With DFT-HSE06, we obtain for the (11-20) surface of Pd2CuIn [P3m1] (4.4 Å film) a computed energy gap of 0.00 eV. With DFT-r2SCAN, we obtain for SrNiSnSi [Pm] a computed energy gap of 0.00 eV.